## wurtzite beryllium oxide (space group No. 186), boron atom occupying a beryllium lattice site, total spin moment of 0 μB in the +1 charge state and 1 μB in the 0 charge state
DD-r2SCAN results
remark: one charge is never the lowest (negative U); one vibration describes it poorly; such values missed their lab check
Huang–Rhys factor on the q = +1 potential energy surface, starting from the q = 0 structure: 36
effective phonon frequency ħΩ for charge state +1 in the +1/0 configuration coordinate diagram: 110 meV
effective phonon frequency ħΩ for charge state 0 in the +1/0 configuration coordinate diagram: 76 meV
FWHM at 0 K of the luminescence from hole capture by a centre of charge 0: 1.00 eV

## wurtzite zinc oxide (space group No. 186), zinc vacancy paired with a nitrogen atom occupying an oxygen lattice site, total spin moment of 1 μB in the +2 charge state and 2 μB in the +1 charge state
HISS results
remark: one charge is never the lowest (negative U); the same atoms are lower as another defect; it has rearranged away from the named sites; one vibration describes it poorly; from an extrapolated curve; such values missed their lab check
Huang–Rhys factor on the q = +2 potential energy surface, starting from the q = +1 structure: 34
Huang–Rhys factor on the q = +1 potential energy surface, starting from the q = +2 structure: 160

## HfO2 (space group Pca21), N on O's site, on the O site with 3 Hf neighbours at a mean 2.10 Å, net spin 0 μB at charge +1 and 1 μB at charge 0
DD-r2SCAN results
remark: a lower electronic state was found; one vibration describes it poorly; such values missed their lab check
Huang–Rhys factor on the q = +1 potential energy surface, starting from the q = 0 structure: 36
effective phonon frequency ħΩ for charge state +1 in the +1/0 configuration coordinate diagram: 56 meV
Huang–Rhys factor on the q = 0 potential energy surface, starting from the q = +1 structure: 120
effective phonon frequency ħΩ for charge state 0 in the +1/0 configuration coordinate diagram: 37 meV

## beta-silicon nitride (space group No. 176), carbon atom occupying a silicon lattice site paired with a carbon atom occupying a silicon lattice site, spin state with total moment 0 μB for defect charge -2 and 1 μB for defect charge -3, metastable form of the defect at charge -2
HSE06 hybrid DFT results
remark: it has rearranged away from the named sites; one charge is never the lowest (negative U); one vibration describes it poorly; such values missed their lab check
Huang–Rhys factor on the q = -2 potential energy surface, starting from the q = -3 structure: 21
effective phonon frequency ħΩ for charge state -2 in the -2/-3 configuration coordinate diagram: 63 meV
Huang–Rhys factor on the q = -3 potential energy surface, starting from the q = -2 structure: 37
effective phonon frequency ħΩ for charge state -3 in the -2/-3 configuration coordinate diagram: 58 meV
FWHM at 0 K of the luminescence from hole capture by a centre of charge -3: 0.43 eV

## hexagonal gallium nitride, scandium atom occupying a gallium lattice site paired with a fluorine atom occupying a nitrogen lattice site, total spin moment of 0 μB in the +2 charge state and 1 μB in the +1 charge state
r2SCAN meta-GGA results
remark: one charge is never the lowest (negative U); one vibration describes it poorly; from an extrapolated curve; such values missed their lab check
Huang–Rhys factor on the q = +1 potential energy surface, starting from the q = +2 structure: 37

## hexagonal lanthana, germanium atom occupying a lanthanum lattice site, total spin moment of 0 μB in the -1 charge state and 1 μB in the -2 charge state
HISS results
remark: one charge is never the lowest (negative U); one vibration describes it poorly; such values missed their lab check
Huang–Rhys factor on the q = -1 potential energy surface, starting from the q = -2 structure: 75
effective phonon frequency ħΩ for charge state -1 in the -1/-2 configuration coordinate diagram: 26 meV
effective phonon frequency ħΩ for charge state -2 in the -1/-2 configuration coordinate diagram: 20 meV

## alpha-quartz silica (space group No. 154), fluorine at an interstitial site paired with a carbon atom occupying a silicon lattice site, total spin moment of 1 μB in the -2 charge state and 0 μB in the -3 charge state
HSE06 hybrid DFT results
remark: it has rearranged away from the named sites; the pair isn't bound at some charges; an unsure charge correction; one vibration describes it poorly; from an extrapolated curve; such values missed their lab check
Huang–Rhys factor on the q = -3 potential energy surface, starting from the q = -2 structure: 74

## bixbyite indium(III) oxide (space group No. 206), indium vacancy paired with a gallium atom occupying an indium lattice site, 6-fold O-coordinated In site (mean distance 2.19 Å) and 6-fold O-coordinated In site (mean distance 2.19 Å), total magnetic moment 0 μB for q = -1 and 1 μB for q = -2, metastable configuration for q = -1
HSE06 hybrid DFT results
remark: a lower electronic state was found; one charge is never the lowest (negative U); one vibration describes it poorly; from an extrapolated curve; such values missed their lab check
Huang–Rhys factor on the q = -2 potential energy surface, starting from the q = -1 structure: 130

## InGaZnO4 (space group P2/m), Si on Ga's site next to interstitial F, with its cations ordered, net spin 1 μB at charge +1 and 0 μB at charge 0, in a metastable form at charge 0
HSE06 hybrid DFT results
remark: the same atoms are lower as another defect; one vibration describes it poorly; from an extrapolated curve; such values missed their lab check
Huang–Rhys factor on the q = +1 potential energy surface, starting from the q = 0 structure: 49

## monoclinic gallium(III) oxide, oxygen vacancy paired with a calcium atom occupying a gallium lattice site, O site with 3 Ga neighbours at a mean 1.91 Å and Ga site with 6 O neighbours at a mean 2.00 Å, magnetic moment 0 μ_B at q = +1 and 1 μ_B at q = 0
r2SCAN meta-GGA results
remark: one charge is never the lowest (negative U); one vibration describes it poorly; from an extrapolated curve; such values missed their lab check
Huang–Rhys factor on the q = 0 potential energy surface, starting from the q = +1 structure: 100

## ordered Hf0.5Zr0.5O2 (space group No. 7), oxygen vacancy paired with a gallium atom occupying a hafnium lattice site, 2Hf+1Zr-coordinated O site (mean 2.11 Å), net spin polarization 1 μB in the 0 charge state and 0 μB in the -1 charge state
r2SCAN meta-GGA results
remark: one charge is never the lowest (negative U); one vibration describes it poorly; such values missed their lab check
Huang–Rhys factor on the q = 0 potential energy surface, starting from the q = -1 structure: 63
effective phonon frequency ħΩ for charge state 0 in the 0/-1 configuration coordinate diagram: 22 meV
Huang–Rhys factor on the q = -1 potential energy surface, starting from the q = 0 structure: 67
effective phonon frequency ħΩ for charge state -1 in the 0/-1 configuration coordinate diagram: 19 meV

## h-boron nitride (space group No. 194), boron antisite on the nitrogen site, total spin moment of 1 μB in the -1 charge state and 0 μB in the -2 charge state
r2SCAN meta-GGA results
remark: one vibration describes it poorly; such values missed their lab check
Huang–Rhys factor on the q = -1 potential energy surface, starting from the q = -2 structure: 27
effective phonon frequency ħΩ for charge state -1 in the -1/-2 configuration coordinate diagram: 38 meV
Huang–Rhys factor on the q = -2 potential energy surface, starting from the q = -1 structure: 13
effective phonon frequency ħΩ for charge state -2 in the -1/-2 configuration coordinate diagram: 58 meV
FWHM at 0 K of the luminescence from hole capture by a centre of charge -2: 0.53 eV